| compound | space group | case | functional | remark | result |
|---|---|---|---|---|---|
| InNi3Sn2 | #63 | - | TM | doubtful: it includes the strain energy of another functional's geometry | formation energy from the elements -0.24 eV per atom |
| K2NaBi | P63/mmc | (10-10) surface, 14.8 Å film | HISS | - | computed E_gap 0.00 eV |
| Al4InSb5(100) slab | #119 | film thickness 8.8 Å | r2SCAN | - | computed E_g^dir 1.336 eV |
| Al4Cr(110) slab | #87 | film thickness 9.1 Å | HSE06 | doubtful | work function φ 4.24 eV |
| Fe2KLaO6 | #123 | neutral antisite K on the La sublattice, 40-atom supercell, referenced to the pure elements | PBEsol | - | defect formation enthalpy ΔH_f 7.24 eV |
| CuHfInPd(110) slab | #216 | film thickness 11.3 Å | HSE06 | doubtful: it includes the strain energy of another functional's geometry | specific surface energy 1.64 J/m^2 |
| MgScHfFe | P4mm | neutral Hf interstitial, 32-atom cell, from the pure elements | PET-OMat-S (machine-learned potential) | doubtful: a label or description may not fit the structure that was computed | defect formation enthalpy ΔH_f 2.89 eV |
| half-Heusler RhSbZr | - | - | WC | - | computed width of the largest electronic gap close to E_F 1.185 eV; computed HOMO-LUMO energy gap ΔE_HL 1.185 eV |